{"compound": "Ca3BAsO3", "space_group": "P63/mmc", "method": "r²SCAN", "remark": "without LO-TO splitting", "top zone-centre optical mode [1/cm]": 1284}
{"compound": "MnPd2Pb", "space_group": "Fm-3m", "method": "HSE06", "remark": "without LO-TO splitting", "top zone-centre optical mode [1/cm]": 158}
{"compound": "CaYAgSSe2", "space_group": "Cmcm", "method": "r²SCAN", "remark": "without LO-TO splitting", "top zone-centre optical mode [1/cm]": 250}
{"compound": "In2GaAl3Sb6", "space_group": "P3m1", "method": "r²SCAN", "remark": "without LO-TO splitting", "top zone-centre optical mode [1/cm]": 324}
{"compound": "Ta5W", "space_group": "P-3m1", "method": "SevenNet-0 (machine-learned potential)", "remark": "without LO-TO splitting", "top zone-centre optical mode [1/cm]": 130}
{"compound": "TaCu2Al3", "space_group": "P4/mmm", "method": "PBEsol", "remark": "without LO-TO splitting", "top zone-centre optical mode [1/cm]": 324}
{"compound": "Ti4Mo3Ir", "space_group": "Pmmm", "method": "MACE-MPA-0 (machine-learned potential)", "remark": "without LO-TO splitting", "top zone-centre optical mode [1/cm]": 232}
{"compound": "AgAl3As2Te2", "space_group": "P-4m2", "method": "r²SCAN", "remark": "without LO-TO splitting", "top zone-centre optical mode [1/cm]": 378}
{"compound": "Y6NbO12", "space_group": "R-3", "method": "MACE-MPA-0 (machine-learned potential)", "remark": "without LO-TO splitting", "top zone-centre optical mode [1/cm]": 707}
{"compound": "Hg4SeTe3", "space_group": "Pm", "method": "PBEsol", "remark": "without LO-TO splitting", "top zone-centre optical mode [1/cm]": 161}
{"compound": "V5Ga", "space_group": "Cmmm", "method": "r²SCAN", "remark": "without LO-TO splitting", "top zone-centre optical mode [1/cm]": 318}
{"compound": "RhZn2Ga", "space_group": "P4/mmm", "method": "PET-MAD-S 1.6 (machine-learned potential)", "remark": "without LO-TO splitting", "top zone-centre optical mode [1/cm]": 219}